Calculated properties

MgZr3PdPt2In2 (Amm2) was studied in r²SCAN, where its elastic modulus c44 equals 53.7 GPa, its elastic modulus c55 equals 69.7 GPa and its elastic modulus c66 equals 77.1 GPa.
BaLa2O4 (Fd-3m) was studied in r²SCAN, where its elastic modulus c11 equals 116 GPa, its elastic modulus c12 equals 81.0 GPa and its elastic modulus c44 equals 37.5 GPa.
Within r²SCAN, TaNbNi6 (Pmm2) is found to have an elastic modulus c44 of 91.7 GPa, an elastic modulus c55 of 72.4 GPa and an elastic modulus c66 of 56.0 GPa.
AsClFeO2 (P2_1/m) was studied in r²SCAN+U, where its elastic modulus c46 equals -22.5 GPa.